Calculations on Ca4PTe2Cl [I4/mmm] with r2SCAN yield a volume of 29 Å³/atom.